{"compound": "amorphous SiO₂ with 4.1×10¹⁴ OH/cm²", "system": "reaction O-H* + Ni(dmap)2 → O-Ni(dmap)* + Hdmap (Ni(dmap)2 = bis(1-dimethylamino-2-propoxo)nickel), 1.45 nm² supercell", "method": "optB88-vdW//r²SCAN+rVV10", "remark": "not checked against measurements; one patch of a glass that a learned potential made; the slab has a lower form", "reaction energy with the products still adsorbed, referenced to the separated reactants [eV]": -1.44, "reaction energy from the separated reactants to the separated products [eV]": -0.13, "ΔE_des (gaseous product) [eV]": 1.31}
{"compound": "amorphous HfO₂ with 6.7×10¹⁴ OH/cm²", "system": "tris(methylcyclopentadienyl)yttrium adsorbed on a full inhibitor layer of (dimethylamino)trimethylsilane (bound by SiMe3(NMe2) + H* → SiC3H9* + C2H7N; 2.5 per nm²), 1.19 nm² supercell", "method": "HSE06-D3(BJ)//r²SCAN+rVV10", "remark": "not checked against measurements; one patch of a glass that a learned potential made", "adsorption energy for molecular (undissociated) adsorption, negative if favorable [eV]": -1.01}
{"compound": "bare TiN(100)", "system": "reaction Ru(cymene)(chd) → Ru(chd)* + cymene* (Ru(cymene)(chd) = (1,3-cyclohexadiene)(p-cymene)ruthenium) at a full inhibitor layer of butanethiol (bound by BuSH → C4H9S* + ½ H2; 5.6 per nm²), 1.78 nm² cell", "method": "r²SCAN+rVV10", "remark": "not checked against measurements; a structure isn't fully relaxed; a surface atom is drawn up, over an unknown barrier; its electronic state is in doubt; the reference layer relaxed to a lower form; the top may be a constrained point on the way into the layer", "apparent activation energy relative to the separated reactants [eV]": 8.08, "increase in TS energy caused by the inhibitor, relative to the uninhibited surface, each at its best site [eV]": 8.26}
{"compound": "silicon (100)-(2×1) surface in which every dimer carries one OH group and one hydrogen atom (OH always on the same side of the row)", "system": "reaction O-H* + Hf(MeCp)2Me(OMe) → O-Hf(MeCp)2(OMe)* + CH4 (Hf(MeCp)2Me(OMe) = methoxo(methyl)bis(methylcyclopentadienyl)hafnium), surface cell area 1.18 nm², p = 10 Pa", "method": "transition-state theory on rev-vdW-DF2//r²SCAN+rVV10", "remark": "this method missed its lab check on sticking probabilities; with estimated vibrations", "log10 of the net rate per site in s⁻¹ at 150 °C, for this reaction in the absence of competing ones": -2.0, "log10 of the net rate per site in s⁻¹ at 250 °C, for this reaction in the absence of competing ones": -2.7, "log10 of the net rate per site in s⁻¹ at 350 °C, for this reaction in the absence of competing ones": -3.2, "log10 of the net rate per site in s⁻¹ at 450 °C, for this reaction in the absence of competing ones": -3.5}
{"compound": "amorphous Al₂O₃ with 7.2×10¹⁴ OH/cm²", "system": "trimethylindium adsorbed on a full inhibitor layer of (dimethylamino)trimethylsilane (bound by SiMe3(NMe2) + H* → SiC3H9* + C2H7N; 2.7 per nm²), 1.11 nm² supercell", "method": "rev-vdW-DF2//r²SCAN+rVV10", "remark": "not checked against measurements; one patch of a glass that a learned potential made; the slab has a lower form", "adsorption energy for molecular (undissociated) adsorption, negative if favorable [eV]": -0.60}
{"compound": "bare Cu(111)", "system": "reaction [C2H3O2]* + HfCp2Me2 → Me* + [C2H3O2]Hf(C5H5)2Me* (HfCp2Me2 = bis(cyclopentadienyl)dimethylhafnium) at a full inhibitor layer of acetic acid (bound by AcOH → C2H3O2* + ½ H2; 6.7 per nm²), 1.48 nm² cell, gas at 10 Pa", "method": "transition-state theory on r²SCAN+rVV10", "remark": "not checked against measurements; with estimated vibrations", "Arrhenius activation energy at 250 °C, relative to the adsorbed state [eV]": 1.82, "log10 of the attempt frequency for reaction from the adsorbed state in s⁻¹ at 250 °C": 12.0, "log10 k_fwd (k_fwd in s⁻¹, adsorbed reactant) at 250 °C": -5.5, "log10 of the fraction of impinging molecules that react at 250 °C": -20.0}
{"compound": "a-MoO₃ surface (4.1 OH nm⁻²) representing the native oxide of molybdenum", "system": "tricarbonyl(trimethylenemethane)ruthenium adsorbed on a full inhibitor layer of aniline (bound by aniline + OH* → C6H6N* + H2O; 2.7 per nm²), 1.46 nm² supercell", "method": "transition-state theory on rev-vdW-DF2//r²SCAN+rVV10", "remark": "not checked against measurements; one patch of a glass that a learned potential made; with estimated vibrations", "activation energy for molecular desorption from the Arrhenius equation at 250 °C [eV]": 0.58, "log10 of the rate constant for non-dissociative desorption in s⁻¹ at 150 °C": 10.6, "log10 of the rate constant for non-dissociative desorption in s⁻¹ at 250 °C": 12.0, "log10 of the rate constant for non-dissociative desorption in s⁻¹ at 350 °C": 12.9}
{"compound": "W (110), bare", "system": "reaction TaCl5 → TaCl4* + Cl* at a full inhibitor layer of butanethiol (bound by BuSH → C4H9S* + ½ H2; 6.1 per nm²), 1.48 nm² supercell", "method": "optB88-vdW//r²SCAN+rVV10", "remark": "not checked against measurements; a higher saddle may lie on the way; an unconfirmed saddle; the inhibitors move aside, over an unknown barrier", "apparent activation energy relative to the separated reactants [eV]": 2.52, "activation barrier relative to the adsorbed state [eV]": 3.31}
{"compound": "Ru (0001), bare", "system": "reaction Cu(hfac)2 → Cu(hfac)* + hfac* (Cu(hfac)2 = bis(hexafluoroacetylacetonato)copper) at a full inhibitor layer of aniline (bound by aniline → C6H6N* + ½ H2; 1.9 per nm²), 1.57 nm² supercell", "method": "r²SCAN+rVV10", "remark": "not checked against measurements", "reaction energy with the products still adsorbed, referenced to the separated reactants [eV]": -3.19}
{"compound": "Mo (110), bare", "system": "reaction [O]* + Mo(CO)6 → [O]Mo(CO)5* + CO at a full inhibitor layer of acetic acid (bound by AcOH → C2H3O* + O* + ½ H2; 3.9 per nm²), 1.54 nm² supercell", "method": "r²SCAN+rVV10", "remark": "not checked against measurements", "reaction energy with the products still adsorbed, referenced to the separated reactants [eV]": -0.82, "reaction energy from the separated reactants to the separated products [eV]": 0.40}
{"compound": "Ta (110), bare", "system": "reaction Ru(EtCp)2 → Ru(EtCp)* + EtCp* (Ru(EtCp)2 = bis(ethylcyclopentadienyl)ruthenium), surface cell area 1.23 nm², p = 10 Pa", "method": "transition-state theory on rev-vdW-DF2//r²SCAN+rVV10", "remark": "this method missed its lab check on sticking probabilities; a higher saddle may lie on the way; the adsorbed molecule has a nearly broken bond", "log10 of the net rate per site in s⁻¹ at 150 °C, for this reaction in the absence of competing ones": 4.1, "log10 of the net rate per site in s⁻¹ at 250 °C, for this reaction in the absence of competing ones": 4.1, "log10 of the net rate per site in s⁻¹ at 350 °C, for this reaction in the absence of competing ones": 4.1, "log10 of the net rate per site in s⁻¹ at 450 °C, for this reaction in the absence of competing ones": 4.1}
{"compound": "clean (110) surface of NiAl", "system": "reaction BuSH → SBu* + H* (by S-H scission; BuSH = butanethiol), 0.92 nm² supercell", "method": "rev-vdW-DF2//r²SCAN+rVV10", "remark": "r2SCAN+rVV10 missed its lab check on barriers; an unconfirmed saddle", "activation barrier relative to the adsorbed state [eV]": 0.24, "apparent activation energy relative to the separated reactants [eV]": -0.58}
{"compound": "amorphous Si₃N₄ slab terminated by F (4.3 per nm²) and NH (4.3 per nm²)", "system": "reaction N-H* + Ru(EtCp)2 → N-Ru(EtCp)* + EtCpH (Ru(EtCp)2 = bis(ethylcyclopentadienyl)ruthenium), 1.16 nm² supercell", "method": "rev-vdW-DF2//r²SCAN+rVV10", "remark": "r2SCAN+rVV10 missed its lab check on barriers; its edge-sharing tetrahedra may be unusually reactive; one patch of a glass that a learned potential made; the slab has a lower form", "apparent activation energy relative to the separated reactants [eV]": 1.70}
{"compound": "amorphous TiO2 with 4.1 OH per nm², carrying the product of O-H* + Ru(chd)(CO)3 → O-Ru(CO)3(chd·H)*", "system": "reaction Ru(CO)3(chd·H)* + H2 → Ru(CO)2(chd·H)(H2)* + CO, 1.46 nm² supercell", "method": "optB88-vdW//r²SCAN+rVV10", "remark": "not checked against measurements; one patch of a glass that a learned potential made", "reaction energy with the products still adsorbed, referenced to the separated reactants [eV]": 0.88, "reaction energy from the separated reactants to the separated products [eV]": 1.07, "ΔE_des (gaseous product) [eV]": 0.20}
{"compound": "wurtzite-structure (B4) CoO(0001) with 5.7 bridging OH per nm², standing in for the native oxide of cobalt", "system": "reaction Ru(tmm)(CO)3 → Ru(tmm)(CO)2* + CO (Ru(tmm)(CO)3 = tricarbonyl(trimethylenemethane)ruthenium) at a full inhibitor layer of butylphosphonic acid (bound by BuPO3H2 → PC4H10O3* + H*; 2.8 per nm²), 1.40 nm² supercell", "method": "HSE06-D3(BJ)//r²SCAN+rVV10", "remark": "not checked against measurements; a product has no bond to the surface, and might desorb", "reaction energy with the products still adsorbed, referenced to the separated reactants [eV]": 1.54, "reaction energy from the separated reactants to the separated products [eV]": 1.77}
{"compound": "non-crystalline RuO₂ skin on Ru(0001) carrying 3.8 OH groups per nm² (native oxide of ruthenium, modelled)", "system": "reaction HfCp(OMe)3 → Hf(C5H5)(OMe)2* + OMe* (HfCp(OMe)3 = (cyclopentadienyl)trimethoxohafnium), 1.57 nm² supercell", "method": "r²SCAN+rVV10", "remark": "not checked against measurements; one patch of a glass that a learned potential made", "reaction energy from the separated reactants to the adsorbed products, with the surface annealed [eV]": -1.55}